Simulation summary

r²SCAN+rVV10 predicts that polar orthorhombic (Pca21) HfO2 with Ce on 12.5% of the cation sites ((001) film at -2% biaxial strain, one quasi-random Hf28Ce4O64 cell) has a Born effective charge Z* of Ce (average) of 5.53 e, a Born effective charge Z* of Hf (average) of 5.27 e and a Born effective charge Z* of O (average) of -2.65 e.